formula	space group	functional	atomic volume [Å³/atom]
Pt$_3$NiNb$_4$Si$_8$	I-42m, No. 121	PET-OMat-S (machine-learned potential)	15.2
RuMgO$_3$	P6$_3$22, No. 182	DFT-r2SCAN	10.9